Computed values

r²SCAN run on Rb2AgCuF6 (space group I4/mmm) finished: net magnetization = 0.00 μ_B/atom
r²SCAN run on Mg4MoO3N2 (space group P63/mmc) finished: net magnetization = 0.00 μ_B/atom
rev-vdW-DF2 run on TlInTeSe (space group Fmmm) finished: net magnetization = 0.00 μ_B/atom
r²SCAN+rVV10 run on KNbS2 (space group R-3m) finished: net magnetization = 0.00 μ_B/atom
r²SCAN run on Sr2Fe3As4 (space group Ibam) finished: net magnetization = 0.26 μ_B/atom
GGA-PBE run on BaGd2CuO5 (space group P4/mbm) finished: net magnetization = 0.00 μ_B/atom
r²SCAN run on EuTa2O6 (space group Pnma) finished: net magnetization = 0.00 μ_B/atom
r²SCAN run on MnFeP (space group P4/nmm) finished: net magnetization = 0.62 μ_B/atom
r²SCAN+U run on SrFe2O3Cl2 (space group Immm) finished: net magnetization = 0.00 μ_B/atom
r²SCAN run on CaMnFeGe2 (space group I-4m2) finished: net magnetization = 0.00 μ_B/atom
HSEsol run on PdTeCl (space group Pmmn) finished: net magnetization = 0.00 μ_B/atom
HSE06+D3 run on Na2AuO2 (space group Ibam) finished: net magnetization = 0.00 μ_B/atom
r²SCAN+rVV10 run on BiPd2O4 (space group I41/a) finished: net magnetization = 0.00 μ_B/atom
r²SCAN+rVV10 run on YMn4Ga2Ge2 (space group I4/mmm) finished: net magnetization = 0.00 μ_B/atom
r²SCAN+U run on Fe2TiVO6 (space group P1) finished: net magnetization = 0.00 μ_B/atom
rev-vdW-DF2 run on Rb4IBr3 (space group Pm-3m) finished: net magnetization = 0.00 μ_B/atom
r²SCAN run on Ca2La2Sn3 (space group I213) finished: net magnetization = 0.00 μ_B/atom
r²SCAN run on Li2ZrBr5Cl (space group Cc) finished: net magnetization = 0.00 μ_B/atom
r²SCAN+rVV10 run on Tl2CdO2 (space group P-3m1) finished: net magnetization = 0.00 μ_B/atom
r²SCAN run on La3SiBi2 (space group Cmcm) finished: net magnetization = 0.08 μ_B/atom
r²SCAN+rVV10 run on cubic perovskite RbPbCl3 finished: net magnetization = 0.00 μ_B/atom
GGA-PBE run on AlVO3 (space group R32) finished: net magnetization = 0.40 μ_B/atom
r²SCAN run on CoBeP (space group F-43m) (remark: the magnetic order is undecided) finished: net magnetization = 0.00 μ_B/atom
r²SCAN+rVV10 run on NaSnC8 (space group P-3m1) finished: net magnetization = 0.00 μ_B/atom